Computed values

We ran r²SCAN+rVV10 on R-3m B6As(0001) on F-43m SiC(111)B, fit 2 and found that its work of separation (WoS) is 5.35 J m-2, its shortest distance across the interface is 1.62 angstrom and its interface dipole potential step ΔV is -0.481 eV.
We ran r²SCAN+rVV10 on the NaCl-type NaI(100)/triclinic Ca₂V₂O₇(101) interface and found that its work of separation (WoS) is 0.318 J m-2, its shortest distance across the interface is 2.29 angstrom and its interface dipole potential step ΔV is 0.428 eV.
We ran r²SCAN+rVV10 on the trigonal La₂O₃(011̄1)/pyroxene-type BiGaO₃(001) interface and found that its work of separation (WoS) is 1.10 J m-2, its shortest distance across the interface is 1.87 angstrom and its interface dipole potential step ΔV is -1.75 eV.
We ran r²SCAN+rVV10 on the trigonal CaO₂H₂(0001)/rhombohedral GeSb₂Te₄(0001) interface and found that its work of separation (WoS) is 0.211 J m-2, its shortest distance across the interface is 2.56 angstrom and its interface dipole potential step ΔV is -0.174 eV.
When the face-centered cubic Pt(100)/tetragonal PbClF(001) interface, lattice match 2 is calculated with r²SCAN+rVV10 (remark: this method failed a lab check: work of separation), the work of separation (WoS) is 0.792 J m-2.
We ran r²SCAN+rVV10 on the rhombohedral PdCoO₂(0001)/orthorhombic BiTi₈O₇(010) interface and found that its work of separation (WoS) is 4.11 J m-2, its shortest distance across the interface is 2.22 angstrom and its V_CPD is 1.43 eV.
We ran r²SCAN+rVV10 on the NaCl-type NaI(100)/cubic CaTe(100) interface, lattice match 2 and found that its work of separation (WoS) is 0.214 J m-2, its shortest distance across the interface is 3.57 angstrom and its interface dipole potential step ΔV is -0.175 eV.
We ran r²SCAN+rVV10 on the cubic perovskite KMgH₃(110)/cubic ZnGa₂O₄(110) interface and found that its work of separation (WoS) is 2.10 J m-2, its shortest distance across the interface is 1.64 angstrom and its interface dipole potential step ΔV is -2.07 eV.